DFT results

InAl₃As₂Sb₂ in R3m; optB88-vdW; ΔH_f -0.31 eV/atom
VRu₂Zn in P4/mmm, -1.5% [110] uniaxial strain; PET-MAD-S 1.6 (machine-learned potential); average volume per atom 13.3 Å³ per atom
ilmenite-type ZnSnO₃, +2.4% [0001] uniaxial strain; optB88-vdW; E(ε) − E(0) 3.287 meV per atom; uniaxial stress (tension positive) 3.907 GPa
half-Heusler TiIrAs; PET-OMat-S (machine-learned potential); ΔH_f -0.83 eV/atom
Rb2TeO2F4 in I4/m, -1.6% uniaxial strain along [001]; r2SCAN (remark: without LO-TO splitting); highest Γ-point phonon frequency 835 cm^-1
Pb₃PtS₇Te in R3m; MACE-MPA-0 (machine-learned potential); ΔH_f -0.15 eV/atom
NaLaTiO4 in P4/nmm; SOGGA11 (remark: doubtful: it includes the strain energy of another functional's geometry); ΔH_f -2.59 eV/atom
In₃Ga₂AsSb₄ in R3m; r2SCAN; ΔH_f -0.25 eV/atom
CaZnHf₂O₆ in Imm2; G0W0+BSE; RI at 589 nm (incl. excitons) 2.209
Mg₂RuPtCu₄ in I4/mmm; MS-B86bl; electronic density of states near the Fermi level (within about 0.2 eV) 0.389 states/eV per atom; spin polarisation in the vicinity of the Fermi level -7.26 %; largest local magnetic moment (spin contribution) 0.802 μ_B
AgAlSe₂ in P4̄m2; r2SCAN; unit-cell parameter a 3.938 Å; c 6.329 Å; mass density 4.953 g cm⁻³; mean nearest-neighbor separation 2.471 Å; vs lab value: AgAlSe2 (chalcopyrite, I-42d): density = 5.07 g/cm³ (X-ray)
MoZr₂N in C2/m; PBEsol+DMFT; max. long-lived d moment (PM state) 0.186 μ_B; instantaneous d-shell moment (maximum over sites) 1.788 μ_B; quasiparticle mass renormalization 1.091
B20 RuSi, under biaxial strain of -1% in the (111) plane; PET-MAD-S 1.6 (machine-learned potential); E(ε) − E(0) 2.698 meV per atom; mean in-plane normal stress in the tension-positive convention -3.323 GPa
Au₄Si in I4̄2m; PBEsol; lowest optical phonon frequency at Γ (imaginary shown as negative) 37.19 cm^-1
NaCl-type CrC; SCAN; net magnetic moment μ 0.94 μ_B/atom
Mg₆Cu₂AuBi₃ in Immm; PET-MAD-S 1.6 (machine-learned potential) (remark: without LO-TO splitting); highest Γ-point phonon frequency 267 cm^-1
HgGaSSe in R3m; vdW-DF2; electronic density of states near the Fermi level (within about 0.2 eV) 0.697 states/eV per atom
GaSiO3 in P-31m, +0.75% shear strain between [0001] and [11-20]; r2SCAN; static k value 7.8
Cs₂AgRhCl₆ in Fm3̄m; r2SCAN; average volume per atom 26.4 Å³ per atom
Zr2PdCu3Al2 in P3m1; r2SCAN; phonon contribution to the basal-plane electrical resistivity at 300 K 21.99 μΩ cm; c-axis electron-phonon resistivity at 300 K 69.97 μΩ cm; λ_e-ph 0.217; electron mean free path at 300 K 8.634 nm
Pt₄TiGa₃Ge₄ in P4̄3m; r²SCAN+SOC; ΔH_f -0.57 eV/atom
Ba₄Si₂Se₃S₅ in P1; r2SCAN; avg. NN distance (S) 2.129 Å
InAl₂PAs₂ in Imm2; HSE06; calculated minimum vertical band gap 2.348 eV
LaInC in P4/nmm; MACE-MPA-0 (machine-learned potential) (remark: doubtful: it relaxed to a cell whose proportions differ from the given one's by over 8%); lowest optical phonon frequency at Γ (imaginary shown as negative) -263.2 cm^-1